First-principles data

A Zn atom (bonded to 4 O; 3.54 Å from the defect) at an O vacancy holding two H (charge 0; as two H on metals; the missing O was bonded to 2 In, 1 Ga and 1 Zn; nearest metals Ga at 1.7 Å, Zn at 2.1 Å, In at 2.5 Å, In at 2.8 Å and Ga at 2.9 Å) in amorphous InGaZnO4 with a low mass density of 5.53 g cm⁻³ was studied in DFT-r2SCAN (remark: such values missed their lab check; a learned potential made the glass), where its C_Q(⁶⁷Zn) equals 32.2 MHz and its asymmetry ηQ of the quadrupole coupling tensor equals 0.32.